Simulation summary

Formula  Case  Method  Remark  Minimum Mg–Mg distance within the cluster [Å]  Closest contact with a surface Ti atom [Å]  net spin magnetisation of the cluster by Hirshfeld partitioning [Bohr magnetons]  Adhesion energy relative to the free cluster frozen in its supported geometry (positive = bound) [eV]
a 4-atom Mg cluster on Ti(0001)  lowest heaped or upright form  PBEsol  the program warned about an electronic state; the slab's magnetism may be an artefact; the heaped form may be barely stable, or a saddle  3.08  2.80  0.0  5.64